According to r2SCAN meta-GGA, MgZn3STe3 (Amm2) (+2% uniaxial strain along [100], other dimensions held) has a harmonic mean of the directional hole effective masses of 0.353 m₀, a strain energy per atom of 2.414 meV/atom and a longitudinal stress in uniaxial tension (+) or compression (−) of 1.449 GPa. At the DFT-LDA level, Sc4Ag4Te7Se (R3m) (remark: doubtful) shows a harmonic mean of the directional hole effective masses of 0.429 m₀. At the r2SCAN meta-GGA level, C16H6Cl2N4 (P2_1/c) (remark: doubtful) shows a harmonic mean of the directional hole effective masses of 3.147 m₀. At the r2SCAN meta-GGA level, scandium sesquiselenide (Fddd) (-1.5% [001] uniaxial strain) shows a harmonic mean of the directional hole effective masses of 0.326 m₀, a strain energy per atom of 1.761 meV/atom and a longitudinal stress in uniaxial tension (+) or compression (−) of -1.477 GPa.